Calculated properties

| Compound | System | Functional | Remark | IR intensity per cell with the field normal to the surface [km/mol] |
|---|---|---|---|---|
| hydroxylated α-Al2O3(0001) (15.3 bridging OH/nm²) | band of the O-H stretch of hydrogen-bonded OH bonded to two Al (2 modes per cell) at the reacting site before the step O-H* + Hf(MeCp)2Me(OMe) → O-Hf(MeCp)2(OMe)* + CH4, cell area 1.4 nm² | rev-vdW-DF2 | not checked against measurements | 0.4 |
| amorphous SiO2 with a surface OH density of 4.1 nm⁻² | band of the torsion of OH bonded to Si (one mode per cell) at the reacting site before the step O-H* + SiMe2(NMe2)2 → O-SiMe(NMe2)2* + CH4, cell area 1.5 nm² | rev-vdW-DF2 | not checked against measurements; one small patch, and a learned potential made the glass; less sure, as it couples to atoms that were held | 18 |